Relaxed structures from a DFT study of the reaction SnCl3* + H* → SnCl2* + HCl(g) (elimination from an adsorbed fragment; the group's Cl leaves with the other site's H, and its Sn atom bonds to that site) at two bonded surface atoms (Ge-SnCl3 and Ge-H) on otherwise H-covered Si(110)

They can include metastable forms, forms that only their symmetry keeps from distorting, and reference structures, such as a clean host or a free molecule. Many lattices were held, and may come from another functional. Learned potentials proposed many of the starting structures, and made any amorphous part.

A slab (3 Cl, 2 Ge, 23 H, 58 Si and 1 Sn atoms), relaxed in r2SCAN+rVV10 with the first 24 atoms held:
87
Lattice="11.5311 0 0 0 10.8716 0 0 0 25" pbc="T T F"
H 0 0.499 6
H 3.844 0.499 6
H 7.687 0.499 6
H 1.922 3.578 6
H 5.766 3.578 6
H 9.609 3.578 6
H 0 5.934 6
H 3.844 5.934 6
H 7.687 5.934 6
H 1.922 9.014 6
H 5.766 9.014 6
H 9.609 9.014 6
Si 0 1.359 7.217
Si 3.844 1.359 7.217
Si 7.687 1.359 7.217
Si 1.922 2.718 7.217
Si 5.766 2.718 7.217
Si 9.609 2.718 7.217
Si 0 6.795 7.217
Si 3.844 6.795 7.217
Si 7.687 6.795 7.217
Si 1.922 8.154 7.217
Si 5.766 8.154 7.217
Si 9.609 8.154 7.217
Si 3.846 0.001 9.129
Si 7.685 0 9.13
Si 1.924 4.076 9.128
Si 5.765 4.076 9.135
Si 9.608 4.075 9.127
Si -0.001 5.43 9.125
Si 3.844 5.434 9.125
Si 7.688 5.432 9.123
Si 1.922 9.516 9.126
Si 5.765 9.513 9.131
Si 9.609 9.517 9.125
Si 0 10.87 9.125
Si 0.001 1.358 11.041
Si 1.923 2.713 11.044
Si 9.61 2.712 11.042
Si 3.842 6.8 11.034
Si 7.691 6.801 11.029
Si 11.528 6.79 11.04
Si 1.916 8.149 11.036
Si 9.613 8.156 11.038
Si 3.846 1.355 11.053
Si 7.685 1.356 11.052
Si 5.766 2.717 11.063
Si 5.767 8.154 11.05
Si 7.708 5.453 12.946
Si 0.002 0.006 12.96
Si 1.917 4.073 12.96
Si 5.768 4.13 12.958
Si 9.611 4.069 12.958
Si 3.826 5.45 12.954
Si 11.528 5.436 12.961
Si 1.913 9.505 12.954
Si 5.77 9.485 12.992
Si 9.617 9.513 12.958
Si 3.846 10.84 12.951
Si 7.686 10.86 12.965
Ge 3.78 1.323 14.916
Si 7.741 1.331 14.895
Si 11.522 1.366 14.877
Si 1.878 2.739 14.891
Ge 5.786 2.69 14.869
Si 9.618 2.719 14.881
Si 0.002 6.802 14.873
Si 3.823 6.798 14.869
Si 7.715 6.799 14.862
Si 5.77 8.108 14.912
Si 1.915 8.151 14.868
Si 9.621 8.154 14.868
H 3.75 5.882 16.045
H 7.794 5.877 16.032
H 7.709 0.454 16.099
H 11.525 0.494 16.088
H 1.875 3.622 16.091
H 9.617 3.599 16.084
H 0.005 5.93 16.085
H 1.916 9.026 16.078
H 5.773 8.989 16.117
H 9.616 9.026 16.08
H 3.82 0.427 16.161
Sn 5.774 3.713 17.327
Cl 5.811 5.917 18.129
Cl 3.882 2.855 18.418
Cl 7.588 2.747 18.457

A slab (3 Cl, 2 Ge, 23 H, 58 Si and 1 Sn atoms), relaxed in r2SCAN+rVV10 with the first 24 atoms held:
87
Lattice="11.5311 0 0 0 10.8716 0 0 0 25" pbc="T T F"
H 0 0.499 6
H 3.844 0.499 6
H 7.687 0.499 6
H 1.922 3.578 6
H 5.766 3.578 6
H 9.609 3.578 6
H 0 5.934 6
H 3.844 5.934 6
H 7.687 5.934 6
H 1.922 9.014 6
H 5.766 9.014 6
H 9.609 9.014 6
Si 0 1.359 7.217
Si 3.844 1.359 7.217
Si 7.687 1.359 7.217
Si 1.922 2.718 7.217
Si 5.766 2.718 7.217
Si 9.609 2.718 7.217
Si 0 6.795 7.217
Si 3.844 6.795 7.217
Si 7.687 6.795 7.217
Si 1.922 8.154 7.217
Si 5.766 8.154 7.217
Si 9.609 8.154 7.217
Si 0.002 0 9.125
Si 3.847 0.002 9.129
Si 7.686 0.001 9.13
Si 1.925 4.075 9.129
Si 5.767 4.076 9.135
Si 9.609 4.076 9.125
Si 0.001 5.431 9.125
Si 3.846 5.434 9.125
Si 7.689 5.433 9.124
Si 1.924 9.516 9.125
Si 5.766 9.514 9.13
Si 9.611 9.518 9.124
Si 0.003 1.36 11.04
Si 1.926 2.714 11.046
Si 9.612 2.714 11.039
Si 0.001 6.791 11.038
Si 3.846 6.801 11.032
Si 7.694 6.802 11.029
Si 1.919 8.151 11.036
Si 5.771 8.155 11.049
Si 9.617 8.157 11.037
Si 3.849 1.355 11.052
Si 7.689 1.357 11.052
Si 5.769 2.717 11.063
Si 7.712 5.454 12.947
Si 3.851 10.841 12.949
Si 0.007 0.008 12.959
Si 1.922 4.074 12.961
Si 5.773 4.132 12.956
Si 9.616 4.071 12.954
Si 0.003 5.437 12.96
Si 3.831 5.452 12.95
Si 1.917 9.507 12.953
Si 5.775 9.487 12.989
Si 9.622 9.513 12.957
Si 7.692 10.861 12.965
Ge 3.791 1.326 14.912
Si 7.753 1.335 14.891
Si 0 1.367 14.874
Si 1.888 2.739 14.892
Ge 5.797 2.692 14.865
Si 9.63 2.723 14.875
Si 0.003 6.801 14.872
Si 3.825 6.8 14.863
Si 7.716 6.8 14.863
Si 5.771 8.11 14.908
Si 1.916 8.151 14.865
Si 9.624 8.153 14.866
H 3.751 5.883 16.036
H 7.79 5.885 16.039
H 0 0.495 16.086
H 7.721 0.465 16.1
H 1.89 3.616 16.097
H 9.636 3.608 16.074
H 0.001 5.93 16.085
H 1.92 9.025 16.076
H 5.77 8.991 16.112
H 9.62 9.023 16.08
H 3.83 0.426 16.153
Sn 5.816 3.705 17.328
Cl 5.746 5.909 18.129
Cl 7.714 2.862 18.419
Cl 4.008 2.726 18.457

A slab (3 Cl, 2 Ge, 23 H, 58 Si and 1 Sn atoms), relaxed in r2SCAN+rVV10 with the first 24 atoms held:
87
Lattice="11.5311 0 0 0 10.8716 0 0 0 25" pbc="T T F"
H 0 0.499 6
H 3.844 0.499 6
H 7.687 0.499 6
H 1.922 3.578 6
H 5.766 3.578 6
H 9.609 3.578 6
H 0 5.934 6
H 3.844 5.934 6
H 7.687 5.934 6
H 1.922 9.014 6
H 5.766 9.014 6
H 9.609 9.014 6
Si 0 1.359 7.217
Si 3.844 1.359 7.217
Si 7.687 1.359 7.217
Si 1.922 2.718 7.217
Si 5.766 2.718 7.217
Si 9.609 2.718 7.217
Si 0 6.795 7.217
Si 3.844 6.795 7.217
Si 7.687 6.795 7.217
Si 1.922 8.154 7.217
Si 5.766 8.154 7.217
Si 9.609 8.154 7.217
Si 0.001 0.002 9.126
Si 3.844 0.008 9.148
Si 1.925 4.07 9.128
Si 5.762 4.078 9.128
Si 9.609 4.076 9.127
Si 0.003 5.427 9.123
Si 3.84 5.434 9.128
Si 7.687 5.432 9.128
Si 1.922 9.519 9.124
Si 5.76 9.516 9.128
Si 9.611 9.52 9.123
Si 7.683 10.87 9.123
Si 0.003 1.353 11.048
Si 7.687 1.359 11.038
Si 1.924 2.714 11.047
Si 9.612 2.711 11.04
Si 0 6.783 11.038
Si 3.835 6.806 11.035
Si 7.692 6.81 11.032
Si 9.62 8.15 11.027
Si 1.912 8.153 11.031
Si 5.76 8.155 11.042
Si 3.836 1.344 11.103
Si 5.757 2.713 11.05
Si 5.767 4.192 12.902
Si 7.695 10.828 12.92
Si 1.923 4.064 12.963
Si 9.613 4.069 12.955
Si 0.003 5.426 12.958
Si 3.808 5.477 12.968
Si 7.723 5.468 12.956
Si 1.906 9.485 12.962
Si 5.754 9.497 12.971
Si 9.624 9.488 12.954
Si 3.825 10.84 13.035
Si -0.001 10.865 12.967
Ge 5.713 2.518 14.572
Si 7.75 1.309 14.828
Si 0.012 1.368 14.871
Si 1.937 2.698 14.865
Si 9.62 2.703 14.865
Si 3.835 6.823 14.9
Si 7.69 6.806 14.88
Si 11.522 6.777 14.875
Si 1.894 8.136 14.883
Si 5.772 8.146 14.889
Si 9.616 8.137 14.877
Ge 3.746 1.134 15.179
H 7.646 0.458 16.047
H 1.862 3.604 16.049
H 0.001 0.499 16.086
H 9.571 3.558 16.089
H 3.841 5.912 16.087
H 7.689 5.902 16.073
H 11.512 5.899 16.083
H 1.847 9.035 16.071
H 5.807 9.034 16.087
H 9.625 9.024 16.079
Sn 5.232 2.746 17.186
H 3.808 10.384 17.329
Cl 3.696 9.528 18.298
Cl 3.516 3.61 18.526
Cl 6.358 1.338 18.682

A slab (2 Cl, 2 Ge, 22 H, 58 Si and 1 Sn atoms), relaxed in r2SCAN+rVV10 with the first 24 atoms held:
85
Lattice="11.5311 0 0 0 10.8716 0 0 0 25" pbc="T T F"
H 0 0.499 6
H 3.844 0.499 6
H 7.687 0.499 6
H 1.922 3.578 6
H 5.766 3.578 6
H 9.609 3.578 6
H 0 5.934 6
H 3.844 5.934 6
H 7.687 5.934 6
H 1.922 9.014 6
H 5.766 9.014 6
H 9.609 9.014 6
Si 0 1.359 7.217
Si 3.844 1.359 7.217
Si 7.687 1.359 7.217
Si 1.922 2.718 7.217
Si 5.766 2.718 7.217
Si 9.609 2.718 7.217
Si 0 6.795 7.217
Si 3.844 6.795 7.217
Si 7.687 6.795 7.217
Si 1.922 8.154 7.217
Si 5.766 8.154 7.217
Si 9.609 8.154 7.217
Si 0.002 0.004 9.126
Si 3.846 0.006 9.14
Si 7.683 0.005 9.127
Si 1.925 4.072 9.126
Si 5.762 4.069 9.143
Si 9.606 4.072 9.126
Si 3.844 5.43 9.127
Si 7.686 5.428 9.126
Si 11.528 5.422 9.119
Si 1.922 9.518 9.126
Si 5.765 9.517 9.126
Si 9.611 9.526 9.12
Si 7.686 1.362 11.046
Si 11.529 1.358 11.047
Si 1.92 2.713 11.044
Si 9.608 2.718 11.047
Si 3.84 6.799 11.035
Si 7.702 6.812 11.022
Si 11.518 6.783 11.026
Si 1.904 8.132 11.021
Si 5.768 8.145 11.033
Si 9.618 8.163 11.026
Si 3.842 1.353 11.083
Si 5.767 2.725 11.089
Si 1.918 4.096 12.937
Si 3.81 10.755 12.942
Si 7.688 10.853 12.94
Si 9.611 4.079 12.964
Si 5.799 4.179 12.96
Si 11.524 5.446 12.957
Si 3.837 5.464 12.964
Si 7.726 5.49 12.952
Si 1.877 9.454 12.95
Si 5.776 9.478 12.961
Si 9.611 9.501 12.956
Si 11.526 10.867 12.963
Ge 3.802 1.346 14.809
Si 7.711 1.331 14.846
Si 1.882 2.745 14.843
Si 11.527 1.37 14.87
Si 9.602 2.701 14.868
Ge 5.815 2.766 14.875
Si 3.84 6.805 14.89
Si 7.698 6.818 14.887
Si 11.52 6.792 14.883
Si 1.909 8.129 14.886
Si 5.766 8.142 14.89
Si 9.616 8.157 14.883
H 0.019 0.513 16.092
H 7.695 0.459 16.056
H 1.921 3.61 16.057
H 9.584 3.559 16.09
H 3.843 5.904 16.083
H 7.7 5.907 16.072
H 11.504 5.902 16.082
H 1.908 9.043 16.069
H 5.763 9.046 16.081
H 9.633 9.047 16.082
Sn 4.768 1.978 17.199
Cl 6.133 0.724 18.646
Cl 3.46 3.283 18.654
